Computed values

monoclinic arsenic selenide (space group P21/c), Sr substituting for As (Sr_As), 4e position, CN = 3 (Se), average neighbour distance 2.42 Å
functional: r2SCAN+rVV10
nearest-neighbour Sr–Se distance, charge state +3: 3.04 angstrom
strontium displacement from the lattice site in the +3 charge state: 1.42 angstrom
nearest-neighbour Sr–Se distance, charge state +1: 3.07 angstrom
strontium displacement from the lattice site in the +1 charge state: 1.26 angstrom
nearest-neighbour Sr–Se distance, charge state -1: 3.00 angstrom
strontium displacement from the lattice site in the -1 charge state: 0.84 angstrom